Computed values

compound; case; theory; remark; result
a shorted capacitor of wurtzite Al0.67Sc0.33N (0001) between Ti-ended TiN(111) electrodes; 6 cation planes thick, ordered alloy with zigzag chains of the rarer cation, rock-salt TiN strained to fit the film, abrupt single-domain model; r2SCAN+rVV10; "this method missed its lab check; the electrode is strained by up to 5.6%; the film is so thin that its interfaces distort its middle; includes any change in the interface's bonding"; "change in the electron barrier on polarization switching (pointing away from the electrode minus toward it) -1.38 eV; change in the electron barrier on polarization switching (pointing away from the electrode minus toward it, scaled to a thick film) -1.24 eV; effective screening length -0.052 Å"
a shorted capacitor of wurtzite AlN (0001) between IrO2-ended SrIrO3(001) electrodes; 8 cation planes thick, cubic perovskite SrIrO3 strained to fit the film, single domain; r2SCAN+rVV10; "this method missed its lab check; an electrode reconstructed; an interface reacted; includes any change in the interface's bonding"; "change in the electron barrier on polarization switching (pointing away from the electrode minus toward it) 0.49 eV; change in the electron barrier on polarization switching (pointing away from the electrode minus toward it, scaled to a thick film) 0.50 eV; effective screening length 0.016 Å"
shorted parallel-plate capacitor made of (0001)-oriented WZ GaN and (111)-oriented, silicon-terminated CoSi2 electrodes; single-domain ferroelectric 8 cation planes thick, misfit taken up by straining fluorite-type CoSi2, abrupt interfaces; PBEsol with a finer k-mesh on r2SCAN+rVV10 geometries; "the same calculation in r2SCAN+rVV10 missed its lab check; an electrode reconstructed; a band edge is near the Fermi level in r2SCAN+rVV10, so carriers may spill into the film; includes any change in the interface's bonding"; change in the electron barrier on polarization switching (pointing away from the electrode minus toward it) -0.84 eV
shorted SrRuO3(001)/PbTiO3(001)/SrRuO3(001) MFM stack (tetragonal P4mm ferroelectric, RuO2 electrode termination); 9 cation layers, PbO-terminated, cubic perovskite SrRuO3 strained to match the film, abrupt interfaces, single domain; LDA on r2SCAN+rVV10 geometries; "the same calculation in r2SCAN+rVV10 missed its lab check; the film is so thin that its interfaces distort its middle; a band edge may be pinned at the Fermi level; includes any change in the interface's bonding"; change in the electron barrier on polarization switching (pointing away from the electrode minus toward it) 0.55 eV
ferroelectric o-phase (Pca21) HfO2 (001) layer between two grounded Nb-terminated NbN (111) contacts; 8 cation layers, rock-salt NbN strained to match the film, abrupt interfaces, single domain, polarization referenced to cubic fluorite; TASK on r2SCAN+rVV10 geometries; "the same calculation in r2SCAN+rVV10 missed its lab check; includes any change in the interface's bonding"; change in the electron barrier on polarization switching (pointing away from the electrode minus toward it) -0.69 eV
a shorted capacitor of wurtzite AlN (0001) between Al(111) electrodes; 10 cation planes thick, fcc Al strained to fit the film, abrupt single-domain model; r2SCAN+rVV10; "this method missed its lab check; an electrode reconstructed; includes any change in the interface's bonding"; "change in the electron barrier on polarization switching (pointing away from the electrode minus toward it) -0.09 eV; change in the electron barrier on polarization switching (pointing away from the electrode minus toward it, scaled to a thick film) -0.09 eV; effective screening length -0.003 Å"
a shorted capacitor of wurtzite AlN (0001) between O-ended RuO2(100) electrodes; 8 cation planes thick, rutile RuO2 strained to fit the film, single domain; RPBE on r2SCAN+rVV10 geometries; "the same calculation in r2SCAN+rVV10 missed its lab check; an electrode reconstructed; an interface reacted; includes any change in the interface's bonding"; change in the electron barrier on polarization switching (pointing away from the electrode minus toward it) 1.38 eV
a shorted capacitor of wurtzite AlN (0001) between Pt(111) electrodes; 12 cation planes thick, fcc Pt strained to fit the film, abrupt single-domain model; r2SCAN+rVV10; "this method missed its lab check; an electrode reconstructed; includes any change in the interface's bonding"; "change in the electron barrier on polarization switching (pointing away from the electrode minus toward it) 0.06 eV; change in the electron barrier on polarization switching (pointing away from the electrode minus toward it, scaled to a thick film) 0.06 eV; effective screening length 0.002 Å"
shorted capacitor of polar (Pca21) Hf0.5Zr0.5O2 (001) on Ti-ended TiN(111) and under W(110); 8 cation planes thick, ordered alloy, rock-salt TiN and bcc W strained to fit the film, abrupt single-domain model, polarization counted from cubic fluorite, at the top electrode; RPBE on r2SCAN+rVV10 geometries; "the same calculation in r2SCAN+rVV10 missed its lab check; includes any change in the interface's bonding"; change in the electron barrier on polarization switching (pointing away from the electrode minus toward it) -0.50 eV
short-circuited Ir/o-Hf0.5Zr0.5O2/Ir heterostructure (polar Pca2_1 phase, all layers (001)-oriented); 8 cation planes in the ordered alloy film, lattice mismatch taken up by straining the fcc iridium, sharp-interface monodomain model, polarization relative to the cubic fluorite parent; RPBE on r2SCAN+rVV10 geometries; "the same calculation in r2SCAN+rVV10 missed its lab check; the electrode is strained by up to 7.4%; an electrode reconstructed; includes any change in the interface's bonding"; change in the electron barrier on polarization switching (pointing away from the electrode minus toward it) -0.45 eV
ferroelectric o-phase (Pca21) HfO2 (001) layer between two grounded V-terminated VN (111) contacts; 8 cation layers, rock-salt VN strained to match the film, abrupt interfaces, single domain, polarization referenced to cubic fluorite; r2SCAN+rVV10; "this method missed its lab check; includes any change in the interface's bonding"; "change in the electron barrier on polarization switching (pointing away from the electrode minus toward it) -0.33 eV; change in the electron barrier on polarization switching (pointing away from the electrode minus toward it, scaled to a thick film) -0.30 eV; effective screening length -0.025 Å"
ferroelectric o-phase (Pca21) HfO2 (111) layer between two grounded W-terminated WN (0001) contacts; 6 cation layers thick, NiAs-type WN strained to match the film, abrupt interfaces, single domain, polarization referenced to cubic fluorite; spin-polarized r2SCAN+rVV10 on geometries relaxed without spin; "the same calculation in r2SCAN+rVV10 missed its lab check; the electrode is strained by up to 5.0%; includes any change in the interface's bonding"; change in the electron barrier on polarization switching (pointing away from the electrode minus toward it) -0.73 eV
polar tetragonal (P4mm) PbTiO3(001) slab between the (001) faces of two short-circuited platinum electrodes; 17 cation planes thick, ending in TiO2, fcc Pt strained to fit the film, abrupt single-domain model; LDA on r2SCAN+rVV10 geometries; "the same calculation in r2SCAN+rVV10 missed its lab check; a band edge may be pinned at the Fermi level; includes any change in the interface's bonding"; change in the electron barrier on polarization switching (pointing away from the electrode minus toward it) 0.48 eV
ferroelectric o-phase (Pca21) HfO2 (001) layer between two grounded Ta-terminated TaC (111) contacts; 8 cation layers, rock-salt TaC strained to match the film, abrupt interfaces, single domain, polarization referenced to cubic fluorite; r2SCAN+rVV10; "this method missed its lab check; includes any change in the interface's bonding"; "change in the electron barrier on polarization switching (pointing away from the electrode minus toward it) -0.62 eV; change in the electron barrier on polarization switching (pointing away from the electrode minus toward it, scaled to a thick film) -0.55 eV; effective screening length -0.044 Å"
wurtzite AlN(0001) thin-film capacitor with its top and bottom W(110) electrodes shorted together; thickness 12 cation planes, bcc-W strained in plane to the ferroelectric, atomically sharp interfaces, monodomain; PBEsol with a finer k-mesh on r2SCAN+rVV10 geometries; "the same calculation in r2SCAN+rVV10 missed its lab check; includes any change in the interface's bonding"; change in the electron barrier on polarization switching (pointing away from the electrode minus toward it) -0.74 eV
polar tetragonal (P4mm) PbZr0.5Ti0.5O3(001) slab between the (001) faces of two short-circuited silver electrodes; 17 cation planes thick, ending in (Zr,Ti)O2, ordered alloy, fcc Ag strained to fit the film, abrupt single-domain model; RPBE on r2SCAN+rVV10 geometries; "the same calculation in r2SCAN+rVV10 missed its lab check; sensitive to the k-mesh; a band edge is near the Fermi level in r2SCAN+rVV10, so carriers may spill into the film; includes any change in the interface's bonding"; change in the electron barrier on polarization switching (pointing away from the electrode minus toward it) 1.53 eV
short-circuited Al(110)/Hf0.5Zr0.5O2(001)/Al(110) capacitor with a polar Pca2_1 film; 8 cation planes in the ordered alloy film, lattice mismatch taken up by straining the fcc aluminum, sharp-interface monodomain model, polarization relative to the cubic fluorite parent; TASK on r2SCAN+rVV10 geometries; "the same calculation in r2SCAN+rVV10 missed its lab check; the electrode is strained by up to 6.9%; an electrode reconstructed; includes any change in the interface's bonding"; change in the electron barrier on polarization switching (pointing away from the electrode minus toward it) -0.33 eV
a shorted capacitor of wurtzite Al0.67Sc0.33N (0001) between Al(111) electrodes; 8 cation planes thick, ordered alloy with zigzag chains of the rarer cation, fcc Al strained to fit the film, abrupt single-domain model, with 1 N removed and 1 O added for each outermost cation at its top interface, at the bottom electrode; RPBE on r2SCAN+rVV10 geometries; "the same calculation in r2SCAN+rVV10 missed its lab check; an electrode reconstructed; carriers spilled into the film in r2SCAN+rVV10, so barriers and fields reflect a pinned band edge, not the interface; includes any change in the interface's bonding"; change in the electron barrier on polarization switching (pointing away from the electrode minus toward it) -0.39 eV
a shorted capacitor of polar (Pca21) ZrO2 (001) between Ta-ended TaN(111) electrodes; 8 cation planes thick, rock-salt TaN strained to fit the film, abrupt single-domain model, polarization counted from cubic fluorite; r2SCAN+rVV10; "this method missed its lab check; an electrode reconstructed; includes any change in the interface's bonding"; "change in the electron barrier on polarization switching (pointing away from the electrode minus toward it) -0.58 eV; change in the electron barrier on polarization switching (pointing away from the electrode minus toward it, scaled to a thick film) -0.49 eV; effective screening length -0.040 Å"
a shorted capacitor of tetragonal (P4mm) BaTiO3 (001) between VN(001) electrodes; 17 cation planes thick, ending in BaO, rock-salt VN strained to fit the film, abrupt single-domain model; r2SCAN+rVV10; "this method missed its lab check; carriers spilled into the film in r2SCAN+rVV10, so barriers and fields reflect a pinned band edge, not the interface; includes any change in the interface's bonding"; "change in the electron barrier on polarization switching (pointing away from the electrode minus toward it) -0.47 eV; change in the electron barrier on polarization switching (pointing away from the electrode minus toward it, scaled to a thick film) -0.41 eV; effective screening length -0.053 Å"
a shorted capacitor of polar (Pca21) Hf0.5Zr0.5O2 (001) between W(110) electrodes; 8 cation planes thick, ordered alloy, bcc W strained to fit the film, abrupt single-domain model, polarization counted from cubic fluorite; RPBE on r2SCAN+rVV10 geometries; "the same calculation in r2SCAN+rVV10 missed its lab check; includes any change in the interface's bonding"; change in the electron barrier on polarization switching (pointing away from the electrode minus toward it) -0.25 eV
ferroelectric o-phase (Pca21) HfO2 (001) layer between two grounded N-terminated ZrN (111) contacts; 8 cation layers, rock-salt ZrN strained to match the film, abrupt interfaces, single domain, polarization referenced to cubic fluorite; PBEsol on r2SCAN+rVV10 geometries; "the same calculation in r2SCAN+rVV10 missed its lab check; the electrode is strained by up to 6.9%; an electrode reconstructed; includes any change in the interface's bonding"; change in the electron barrier on polarization switching (pointing away from the electrode minus toward it) -1.12 eV
MFM capacitor of tetragonal (P4mm) PbTiO3 (001) with its VN(001) top and bottom electrodes shorted; 17 cation planes thick, ending in TiO2, rock-salt VN strained to fit the film, abrupt single-domain model; r2SCAN+rVV10; "this method missed its lab check; the electrode is strained by up to 5.3%; sensitive to the k-mesh; carriers spilled into the film in r2SCAN+rVV10, so barriers and fields reflect a pinned band edge, not the interface; includes any change in the interface's bonding"; "change in the electron barrier on polarization switching (pointing away from the electrode minus toward it) 0.59 eV; change in the electron barrier on polarization switching (pointing away from the electrode minus toward it, scaled to a thick film) 0.69 eV; effective screening length 0.033 Å"
shorted GaN thin-film capacitor (wurtzite structure, (0001) orientation) with TiB2(0001) electrodes terminated by titanium; film thickness 8 cation planes, AlB2-structured TiB2 strained in-plane to match the film, atomically sharp interfaces, single-domain state; PBEsol on r2SCAN+rVV10 geometries; "the same calculation in r2SCAN+rVV10 missed its lab check; the electrode is strained by up to 5.2%; carriers spilled into the film in r2SCAN+rVV10, so barriers and fields reflect a pinned band edge, not the interface; includes any change in the interface's bonding"; change in the electron barrier on polarization switching (pointing away from the electrode minus toward it) -0.85 eV